Computed values

bare CoSi2(111), ending in a Si-Co-Si trilayer versus amorphous SiO2 with 4.1 OH per nm², initial uptake of Mo(CO)6 with no inhibitor, precursor partial pressure 10 Pa by transition-state theory on optB88-vdW//r²SCAN+rVV10 (no better than guessing on published processes) (remark: r2SCAN+rVV10 missed its lab check on sticking probabilities; first steps on ideal surfaces, not a film's selectivity; one patch of a glass that a learned potential made; the limits are for a further step that takes 1 s or no time; the slab has a lower form; this approach missed its lab check on selectivity; uptake on CoSi2(111) is rough) → lower limit of lg(r_CoSi₂(111)/r_SiO₂) at 150 °C -1.3, lower limit of lg(r_CoSi₂(111)/r_SiO₂) at 250 °C -4.0, lower limit of lg(r_CoSi₂(111)/r_SiO₂) at 350 °C -5.9, upper bound on log10(r_CoSi₂(111)/r_SiO₂) at 150 °C -0.3, upper bound on log10(r_CoSi₂(111)/r_SiO₂) at 250 °C -0.9, upper bound on log10(r_CoSi₂(111)/r_SiO₂) at 350 °C -1.3